| crystal | space group | system | theory | remark | result |
|---|---|---|---|---|---|
| infinite-layer SrCuO2 | P4/mmm | In_Cu, sublattice concentration 1/8 | HSE06 hybrid DFT | doubtful: the cells may be in different spin or electronic states, so their differences needn't come from the stated change | electronic DOS in a window of about ±0.4 eV centered on the Fermi energy 0.131 states/eV per atom |
| cubic Zr6InAl | Pm-3 | V_Al⁰, simulation box of 32 atoms | DFT (PBEsol) | - | electronic DOS in a window of about ±0.4 eV centered on the Fermi energy 1.141 states/eV per atom |
| tetragonal Y2RhAl8 | P4/mmm | Zn_Al (site 3 of 3), 12.5% Zn substitution | r2SCAN meta-GGA | - | electronic DOS in a window of about ±0.4 eV centered on the Fermi energy 0.277 states/eV per atom |
| monoclinic Zr2Te | C2/m | V_Zr⁰ (next to 5 Te and 8 Zr), simulation box of 36 atoms | DFT (PBEsol) | - | electronic DOS in a window of about ±0.4 eV centered on the Fermi energy 0.883 states/eV per atom |
| orthorhombic Ta2MoN3 | Pmc21 | - | r2SCAN meta-GGA | - | electronic DOS in a window of about ±0.4 eV centered on the Fermi energy 0.411 states/eV per atom |
| LaZnIn | P31m | Ga substituting for Zn (next to 3 In and 6 La), 1 in 9 | r2SCAN meta-GGA | - | electronic DOS in a window of about ±0.4 eV centered on the Fermi energy 0.617 states/eV per atom |
| monoclinic Pd2AsSe | P21/c | V_As⁰, simulation box of 32 atoms | DFT (PBEsol) | - | electronic DOS in a window of about ±0.4 eV centered on the Fermi energy 0.467 states/eV per atom |
| Ni3InN | Pm-3m | Sc substituting for In, 1 in 8 | SCAN+rVV10 | - | electronic DOS in a window of about ±0.4 eV centered on the Fermi energy 0.400 states/eV per atom |
| Ti3Hf2C2N3 | R-3m | neutral C vacancy, 40-atom cell | r2SCAN meta-GGA | - | electronic DOS in a window of about ±0.4 eV centered on the Fermi energy 0.331 states/eV per atom |
| orthorhombic CrCoP | Pnma | - | r2SCAN meta-GGA | - | electronic DOS in a window of about ±0.4 eV centered on the Fermi energy 0.843 states/eV per atom; spin polarization P close to the Fermi level 43.40 %; largest on-site spin moment 2.288 μ_B |
| cubic BaPt4In | F-43m | Eu_Ba, sublattice concentration 1/4 | HSE06 hybrid DFT | - | electronic DOS in a window of about ±0.4 eV centered on the Fermi energy 0.319 states/eV per atom; spin polarization P close to the Fermi level 12.67 %; net spin magnetization integrated over the cell 6.935 μ_B; largest on-site spin moment 6.888 μ_B |
| tetragonal NiCu6Zn | P4/mmm | Ni_Zn⁰, simulation box of 32 atoms | BEEF-vdW | - | electronic DOS in a window of about ±0.4 eV centered on the Fermi energy 0.357 states/eV per atom |
| Ge7Si3C4 | Cm | - | DFT-LDA | - | electronic DOS in a window of about ±0.4 eV centered on the Fermi energy 0.152 states/eV per atom |
| orthorhombic V4Mo2MnFe | Pmm2 | - | DFT (PBEsol) | doubtful: the average over energy may be far from the value at the Fermi level itself, and can even change the other way | electronic DOS in a window of about ±0.4 eV centered on the Fermi energy 0.741 states/eV per atom |
| hexagonal niobium diboride | - | - | DFT (PBEsol) | - | electronic DOS in a window of about ±0.4 eV centered on the Fermi energy 0.338 states/eV per atom |
| cubic ScRhCoIn | F-43m | - | DFT (PBEsol) | - | electronic DOS in a window of about ±0.4 eV centered on the Fermi energy 0.460 states/eV per atom |
| monoclinic Pt5Ni3Si8 | Pm | Ru_Ni (site 1 of 3), sublattice concentration 1/6 | HSEsol | - | electronic DOS in a window of about ±0.4 eV centered on the Fermi energy 0.177 states/eV per atom |
| cubic TaMnCo2 | Fm-3m | V_Mn⁰, simulation box of 32 atoms | r2SCAN+rVV10 | - | electronic DOS in a window of about ±0.4 eV centered on the Fermi energy 0.445 states/eV per atom; spin polarization P close to the Fermi level 67.86 %; net spin magnetization integrated over the cell 41.43 μ_B; largest on-site spin moment 3.610 μ_B |
| rhombohedral TaNi3 | R-3m | - | SCAN+rVV10 | - | electronic DOS in a window of about ±0.4 eV centered on the Fermi energy 0.575 states/eV per atom |
| Sc5As4S | I4/m | P substituting for As, 1 in 16 | DFT (PBEsol) | - | electronic DOS in a window of about ±0.4 eV centered on the Fermi energy 0.239 states/eV per atom |
| triclinic In5AlN5As | P1 | V_In⁰ (site 3 of 5), simulation box of 24 atoms | r2SCAN meta-GGA | doubtful: a missing or small moment may come from starting with too little spin, or none | electronic DOS in a window of about ±0.4 eV centered on the Fermi energy 0.321 states/eV per atom |
| hexagonal Ti2ZnN | P63/mmc | Ni_Zn, sublattice concentration 1/8 | r2SCAN meta-GGA | - | electronic DOS in a window of about ±0.4 eV centered on the Fermi energy 0.538 states/eV per atom |
| 4H-silver | P63/mmc | Ca_Ag (site 2 of 2), sublattice concentration 1/36 | TM | doubtful | electronic DOS in a window of about ±0.4 eV centered on the Fermi energy 0.275 states/eV per atom |
| tetragonal IrRh5Pt4 | P4/mmm | Au_Rh (site 1 of 3), 20% Au substitution | BEEF-vdW | - | electronic DOS in a window of about ±0.4 eV centered on the Fermi energy 1.512 states/eV per atom |